The reaction O-H* + SiCl4 → O-SiCl3* + HCl (first ligand exchange) on OH/H-terminated Si(100)-(2×1) (one of each per dimer, all OH on the same side of the dimer row) (simulation box cross-sectional area: 1.18 nm2) was studied in transition-state theory on HSE06-D3(BJ)//r2SCAN+rVV10 with a CCSD(T) cluster correction (remark: r2SCAN+rVV10 missed its lab check on barriers), where its log10 of the reaction rate per free site (s⁻¹) from the gas phase at 1 Torr and 100 °C equals -3.2, its log10 of the reaction rate per free site (s⁻¹) from the gas phase at 1 Torr and 200 °C equals -2.4, its log10 of the reaction rate per free site (s⁻¹) from the gas phase at 1 Torr and 300 °C equals -1.9, its log10 of the reaction rate per free site (s⁻¹) from the gas phase at 1 Torr and 400 °C equals -1.5, its log10(k/s⁻¹) from the adsorbed state at 100 °C equals 3.3 and its log10(k/s⁻¹) from the adsorbed state at 200 °C equals 5.0. Within transition-state theory on r2SCAN+rVV10, the ligand transfer O* + SO2Cl2 → O-SO2Cl* + Cl*, which hands Cl to a top Si atom (originally bonded to 4 O) on amorphous SiO₂ bearing 1.4 free OH groups per nm² (periodic surface cell, 1.45 nm² in area) (remark: not checked against measurements; one patch of a glass that a learned potential made; the site is in a strained three-membered ring; the surface is metastable, as it has a lower form) is found to have a log10 of the reaction rate per free site (s⁻¹) from the gas at 1 Torr and 150 °C of -18.5, a log10 of the reaction rate per free site (s⁻¹) from the gas at 1 Torr and 250 °C of -14.8, a log10 of the reaction rate per free site (s⁻¹) from the gas at 1 Torr and 350 °C of -12.4, a log10(k/s⁻¹) from the adsorbed state at 150 °C of -13.3, a log10(k/s⁻¹) from the adsorbed state at 250 °C of -8.4 and a log10(k/s⁻¹) from the adsorbed state at 350 °C of -5.1. Within transition-state theory on r2SCAN+rVV10, the reaction Si2H6(g) → Si2H5* + H* (dissociative adsorption) at the two atoms of one dimer (bare Ge and bare Ge) on clean strained Ge(001)-(2×1), ε_∥ = −1.5% (slab model with a 2.48 nm² lateral cell) (remark: this method missed its lab check on barriers) is found to have a log10 of the reaction rate per free site in s⁻¹ from the gas at 1 Torr and 300 °C of 1.5, a log10 of the reaction rate per free site in s⁻¹ from the gas at 1 Torr and 400 °C of 1.5, a log10 of the reaction rate per free site in s⁻¹ from the gas at 1 Torr and 500 °C of 1.6, a log10(k/s⁻¹) from the adsorbed state at 300 °C of 8.3, a log10(k/s⁻¹) from the adsorbed state at 400 °C of 8.9 and a log10(k/s⁻¹) from the adsorbed state at 500 °C of 9.3. The reaction SbH3(g) → SbH2* + H* (dissociative adsorption) at the two atoms of one dimer (bare Ge and bare Ge) on otherwise hydrogen-covered silicon (001)-(2×1) surface (slab model with a 2.36 nm² lateral cell) was studied in transition-state theory on r2SCAN+rVV10 (remark: this method missed its lab check on barriers), where its log10 of the reaction rate per free site in s⁻¹ from the gas at 1 Torr and 400 °C equals 3.7, its log10 of the reaction rate per free site in s⁻¹ from the gas at 1 Torr and 600 °C equals 3.4, its log10 of the reaction rate per free site in s⁻¹ from the gas at 1 Torr and 800 °C equals 3.2, its log10 of the reaction rate per free site in s⁻¹ from the gas at 1 Torr and 1000 °C equals 3.1, its log10(k/s⁻¹) from the adsorbed state at 400 °C equals 8.9 and its log10(k/s⁻¹) from the adsorbed state at 600 °C equals 9.6.